Calculated properties

* 4H-carborundum, Cl–vacancy complex (ClC–VSi), at the h site of C and the k site of Si, spin moment 2 μB in charge state +1 and 1 μB in charge state 0: HSE (remark: the spin is unsure; such values missed their lab check) Franck–Condon relaxation energy in charge state +1 after a vertical transition from charge state 0 0.33 eV, Huang–Rhys factor S for relaxation in charge state +1 from the geometry of charge state 0 5.3, energy of the effective phonon mode at charge +1, 1D configuration coordinate for the +1/0 transition 51 meV, Franck–Condon relaxation energy in charge state 0 after a vertical transition from charge state +1 0.33 eV, Huang–Rhys factor S for relaxation in charge state 0 from the geometry of charge state +1 4.9, energy of the effective phonon mode at charge 0, 1D configuration coordinate for the +1/0 transition 58 meV
* elemental silicon (Si), substitutional Ir atom (IrSi), total magnetic moment 0 μB for q = +1 and 1 μB for q = 0: r²SCAN (remark: such values missed their lab check) Franck–Condon relaxation energy in charge state +1 after a vertical transition from charge state 0 0.12 eV, Huang–Rhys factor S for relaxation in charge state +1 from the geometry of charge state 0 7.5, energy of the effective phonon mode at charge +1, 1D configuration coordinate for the +1/0 transition 16 meV, Franck–Condon relaxation energy in charge state 0 after a vertical transition from charge state +1 0.07 eV, Huang–Rhys factor S for relaxation in charge state 0 from the geometry of charge state +1 4.6, energy of the effective phonon mode at charge 0, 1D configuration coordinate for the +1/0 transition 16 meV
* bixbyite diindium trioxide in Ia-3, No. 206, Mo–vacancy complex (MoIn–VIn), first In site 6-coordinate by O, mean 2.19 Å, second In site 6-coordinate by O, mean 2.19 Å, spin-only moments 1 μB (charge +3) and 0 μB (charge +2): DD-r2SCAN (remark: one charge is never the lowest (negative U); such values missed their lab check) Franck–Condon relaxation energy in charge state +3 after a vertical transition from charge state +2 1.50 eV, Huang–Rhys factor S for relaxation in charge state +3 from the geometry of charge state +2 43, energy of the effective phonon mode at charge +3, 1D configuration coordinate for the +3/+2 transition 32 meV, Franck–Condon relaxation energy in charge state +2 after a vertical transition from charge state +3 1.51 eV, Huang–Rhys factor S for relaxation in charge state +2 from the geometry of charge state +3 45, energy of the effective phonon mode at charge +2, 1D configuration coordinate for the +3/+2 transition 31 meV
* rutile SnO2 in P42/mnm, Cu on Sn's site, net spin 4 μB at charge +1 and 3 μB at charge 0, in a metastable form at charge 0: HSE (remark: the spin is unsure; from an extrapolated curve; such values missed their lab check) Franck–Condon relaxation energy in charge state +1 after a vertical transition from charge state 0 0.95 eV, Huang–Rhys factor S for relaxation in charge state +1 from the geometry of charge state 0 30
* hexagonal La2O3 in P-3m1, Bi on La's site, net spin 0 μB at charge +2 and 1 μB at charge +1: HISS (remark: one charge is never the lowest (negative U); such values missed their lab check) Franck–Condon relaxation energy in charge state +2 after a vertical transition from charge state +1 2.23 eV, Franck–Condon relaxation energy in charge state +1 after a vertical transition from charge state +2 1.80 eV
* wurtzite AlN in P63mc, As on N's site, net spin 1 μB at charge +3 and 2 μB at charge +2: HISS (remark: the spin is unsure; a lower electronic state was found; such values missed their lab check) Franck–Condon relaxation energy in charge state +3 after a vertical transition from charge state +2 1.38 eV, Franck–Condon relaxation energy in charge state +2 after a vertical transition from charge state +3 2.87 eV
* zinc-blende SiGe, P–vacancy complex (PGe–VSi), chemically ordered alloy, total spin moment of 0 μ_B in the +1 charge state and 1 μ_B in the 0 charge state: DD-r2SCAN (remark: such values missed their lab check) Franck–Condon relaxation energy in charge state +1 after a vertical transition from charge state 0 0.10 eV, Huang–Rhys factor S for relaxation in charge state +1 from the geometry of charge state 0 12, energy of the effective phonon mode at charge +1, 1D configuration coordinate for the +1/0 transition 9 meV, Franck–Condon relaxation energy in charge state 0 after a vertical transition from charge state +1 0.09 eV, Huang–Rhys factor S for relaxation in charge state 0 from the geometry of charge state +1 9.8, energy of the effective phonon mode at charge 0, 1D configuration coordinate for the +1/0 transition 9 meV
* germanium (Ge), P–Sb complex (PGe–SbGe), total magnetic moment 0 μB for q = +2 and 1 μB for q = +1: HISS (remark: one charge is never the lowest (negative U); the pair isn't bound at some charges; from an extrapolated curve; such values missed their lab check) Franck–Condon relaxation energy in charge state +1 after a vertical transition from charge state +2 0.21 eV, Huang–Rhys factor S for relaxation in charge state +1 from the geometry of charge state +2 13
* cubic yttrium sesquioxide, F on the O site (FO), total magnetic moment 0 μB for q = +1 and 1 μB for q = 0: DD-r2SCAN (remark: such values missed their lab check) Franck–Condon relaxation energy in charge state +1 after a vertical transition from charge state 0 1.45 eV, Huang–Rhys factor S for relaxation in charge state +1 from the geometry of charge state 0 38, energy of the effective phonon mode at charge +1, 1D configuration coordinate for the +1/0 transition 34 meV, energy of the effective phonon mode at charge 0, 1D configuration coordinate for the +1/0 transition 34 meV
* anatase titanium(IV) oxide in I41/amd, No. 141, Mn on the Ti site (MnTi), total magnetic moment 4 μB for q = -1 and 5 μB for q = -2: HSE (remark: from an extrapolated curve; such values missed their lab check) Franck–Condon relaxation energy in charge state -2 after a vertical transition from charge state -1 1.29 eV, Huang–Rhys factor S for relaxation in charge state -2 from the geometry of charge state -1 31
* baddeleyite-type hafnium(IV) oxide, C–La complex (CO–LaHf), on O bonded to 3 Hf at 2.08 Å on average, magnetization 2 μB per cell at charge +1 and 1 μB per cell at charge 0, not the lowest-energy form at charge 0: DD-r2SCAN (remark: it has rearranged away from the named sites; one charge is never the lowest (negative U); such values missed their lab check) Franck–Condon relaxation energy in charge state +1 after a vertical transition from charge state 0 1.29 eV, Huang–Rhys factor S for relaxation in charge state +1 from the geometry of charge state 0 41, energy of the effective phonon mode at charge +1, 1D configuration coordinate for the +1/0 transition 27 meV, Franck–Condon relaxation energy in charge state 0 after a vertical transition from charge state +1 1.11 eV, Huang–Rhys factor S for relaxation in charge state 0 from the geometry of charge state +1 34, energy of the effective phonon mode at charge 0, 1D configuration coordinate for the +1/0 transition 27 meV
* alpha-quartz GeO2 in P3121, vacancy of O, net spin 0 μB at charge +2 and 1 μB at charge +1: HISS (remark: one charge is never the lowest (negative U); an unsure charge correction; from an extrapolated curve; such values missed their lab check) Franck–Condon relaxation energy in charge state +1 after a vertical transition from charge state +2 5.33 eV